Computed values

| Formula | Symmetry | Functional | Result |
|---|---|---|---|
| Li2GaScO4 | No. 10 | r²SCAN | crystal density 4.224 g/cm^3; mean NN distance 2.067 angstrom; length of lattice vector a 5.163 angstrom; b-axis lattice constant 3.007 angstrom; unit-cell parameter c 5.175 angstrom; angle β between the conventional lattice vectors a and c 109.6 degrees |
| YHfIn2 | P4/mmm | r²SCAN | crystal density 8.627 g/cm^3; mean NN distance 3.109 angstrom; length of lattice vector a 3.780 angstrom; unit-cell parameter c 6.695 angstrom; mean bond length between the In site and its 13 nearest neighbours 3.330 angstrom |
| Sr3AsFBr2 | No. 123 | r²SCAN | crystal density 3.770 g/cm^3; mean NN distance 3.003 angstrom; length of lattice vector a 6.006 angstrom; unit-cell parameter c 6.308 angstrom; mean bond length between the F site and its 4 nearest neighbours 3.003 angstrom |
| AgNiP | No. 216 | r²SCAN | crystal density 7.302 g/cm^3; mean NN distance 2.443 angstrom; length of lattice vector a 5.643 angstrom; mean bond length between the Ag site and its 4 nearest neighbours 2.443 angstrom |
| CaGa2Se2Te2 | No. 66 | r²SCAN | crystal density 4.869 g/cm^3; mean NN distance 2.603 angstrom; length of lattice vector a 6.557 angstrom; b-axis lattice constant 10.91 angstrom; unit-cell parameter c 11.30 angstrom; mean bond length between the Ca site and its 8 nearest neighbours 3.294 angstrom |
| Ta10NiPt | C2/m | r²SCAN | crystal density 16.68 g/cm^3; mean NN distance 2.759 angstrom; length of lattice vector a 6.657 angstrom; b-axis lattice constant 9.177 angstrom; unit-cell parameter c 6.924 angstrom; angle β between the conventional lattice vectors a and c 103.7 degrees |
| HgAlSBr | No. 8 | PBEsol | crystal density 5.020 g/cm^3; mean NN distance 2.579 angstrom; length of lattice vector a 6.265 angstrom; b-axis lattice constant 3.618 angstrom; unit-cell parameter c 10.07 angstrom; angle β between the conventional lattice vectors a and c 100.3 degrees |
| Tl2SrPbBr6 | R3 | r²SCAN | crystal density 5.037 g/cm^3; mean NN distance 3.093 angstrom; length of lattice vector a 8.141 angstrom; unit-cell parameter c 20.39 angstrom; average distance d_avg from Pb to the 6 nearest atoms 3.034 angstrom; average distance d_avg from Sr to the 6 nearest atoms 3.046 angstrom |